First-principles data

Mg2CuAu4 in I4/mmm
functional: r2SCAN
absorptive part ε_2 of the interband dielectric function averaged from 800 to 2500 nm: 50

fluorite-type ScH2 in Fm-3m
functional: r2SCAN
absorptive part ε_2 of the interband dielectric function averaged from 800 to 2500 nm: 0.21

Pd6Ag5As in Immm
functional: r2SCAN
absorptive part ε_2 of the interband dielectric function averaged from 800 to 2500 nm: 40

Hf2VIr3 in R-3m
functional: r2SCAN
absorptive part ε_2 of the interband dielectric function averaged from 800 to 2500 nm: 35

LaIr2SnSb in P4/nmm
functional: r2SCAN
absorptive part ε_2 of the interband dielectric function averaged from 800 to 2500 nm: 26

Rh2TaIn in Pmmm
functional: r2SCAN
absorptive part ε_2 of the interband dielectric function averaged from 800 to 2500 nm: 20

Zr5NiSb3 in P63/mcm
functional: r2SCAN
absorptive part ε_2 of the interband dielectric function averaged from 800 to 2500 nm: 34

YPd8In2 in C2/m
functional: r2SCAN
absorptive part ε_2 of the interband dielectric function averaged from 800 to 2500 nm: 41